Simulation summary

1. monoclinic hafnium oxide (P21/c), (Sn_Hf + Si_Hf) complex, charge +1, spin 1/2, about C1 symmetry, nucleus: O with 1 O at 2.14 Å and 3 Hf at 2.14 to 2.18 Å, with the most spin: hybrid DFT (HSE06) net p spin on the atom (in its PAW sphere) 0.518 electrons
2. α-Al2O3 (R-3c), C on O's site next to Ga on Al's site, charge 0, spin 1, about C1 symmetry, nucleus: O with 4 Al at 1.86 to 1.99 Å, 2.73 Å from the atom with the most spin, mean of 2 alike: hybrid DFT (HSE06) net p spin on the atom (in its PAW sphere) 0.029 electrons
3. wurtzite aluminum nitride, (N_i + Zr_Al) complex, charge -1, spin 1/2, about C1 symmetry, nucleus: N with 3 Al at 1.76 to 2.00 Å and 1 Zr at 2.05 Å, part of the defect, 2.06 Å from the atom with the most spin: hybrid DFT (HSE06) (remark: this charge is never the stable one) net p spin on the atom (in its PAW sphere) 0.298 electrons
4. monoclinic gallium oxide, (Zn_Ga + N_O) complex, charge +3, spin 1/2, on the Ga site with 4 O at a mean 1.84 Å and the O site with 3 Ga at a mean 1.91 Å, about Cs symmetry, nucleus: N with 2 O at 1.36 Å, part of the defect and with the most spin: hybrid DFT (HSE06) net p spin on the atom (in its PAW sphere) 0.483 electrons